Calculated properties

V3Ni (space group Pm-3n); DFT-LDA; average DOS within approximately ±0.4 eV of the Fermi level 1.331 states/eV per atom
trigonal GaB2N2P (space group P3m1, No. 156), on the lattice of AlB2N2P; HSE06+D3(BJ) (remark: doubtful); average DOS within approximately ±0.4 eV of the Fermi level 0.080 states/eV per atom
trigonal LiPd2Cu9 (space group P-3m1, No. 164); r2SCAN meta-GGA; average DOS within approximately ±0.4 eV of the Fermi level 0.301 states/eV per atom; Hill shear modulus 49.88 GPa; isotropic Young's modulus in the Voigt–Reuss–Hill (VRH) scheme 134.2 GPa; highest Γ-point phonon frequency of the simulation cell 406.6 cm⁻¹; mixing enthalpy with respect to Pm-3m PdCu3 and Pm-3m LiCu3 -8.702 meV atom⁻¹; Poisson's ratio from the Hill-averaged bulk and shear moduli 0.346
cubic ordered PdAl1.75In0.25 (space group P-43m, No. 215); TPSS; average DOS within approximately ±0.4 eV of the Fermi level 0.399 states/eV per atom
orthorhombic ZrNbB4 (space group Pmmm, No. 47), 1 + 1 superlattice; WC; average DOS within approximately ±0.4 eV of the Fermi level 0.264 states/eV per atom
Ba5Ca3Cd2 (space group P1); r2SCAN meta-GGA; average DOS within approximately ±0.4 eV of the Fermi level 1.150 states/eV per atom; highest Γ-point phonon frequency of the simulation cell 124.9 cm⁻¹; mixing enthalpy with respect to I4/m Ca4Cd and I4/m Ba4Cd 30.26 meV atom⁻¹
tetragonal manganese mononitride, +0.8% biaxial strain in the (001) plane; DFT-LDA; average DOS within approximately ±0.4 eV of the Fermi level 0.583 states/eV per atom; maximum spin magnetic moment on a single atom 2.980 Bohr magnetons [experiment: unstrained MnN (θ, tetragonally distorted rocksalt, I4/mmm): ordered moment = 3.3 μB (for Mn, 298 K, neutron powder diffraction)]
orthorhombic Y2AgAuTe (space group Amm2, No. 38); r2SCAN-L; average DOS within approximately ±0.4 eV of the Fermi level 0.874 states/eV per atom; mixing enthalpy with respect to P-6m2 Y2Ag2Te and P-6m2 Y2Au2Te -4.376 meV atom⁻¹
trigonal ordered Hf0.75Zr0.25S1.25Te0.75 (space group P3m1, No. 156); rVV10; average DOS within approximately ±0.4 eV of the Fermi level 0.291 states/eV per atom; Hill shear modulus 20.34 GPa; isotropic Young's modulus in the Voigt–Reuss–Hill (VRH) scheme 50.69 GPa; elastic stiffness coefficient c11 97.67 GPa; elastic stiffness coefficient c12 20.59 GPa; elastic stiffness coefficient c13 12.17 GPa
monoclinic Ga4Al2N4SbP (space group Cm, No. 8); HSE06 hybrid DFT; average DOS within approximately ±0.4 eV of the Fermi level 0.044 states/eV per atom; highest Γ-point phonon frequency of the simulation cell 667.4 cm⁻¹
LaYGaGe (space group C2); HSE06 hybrid DFT; average DOS within approximately ±0.4 eV of the Fermi level 0.569 states/eV per atom
orthorhombic V3PdCu (space group Fmm2, No. 42); vdW-DF2; average DOS within approximately ±0.4 eV of the Fermi level 1.012 states/eV per atom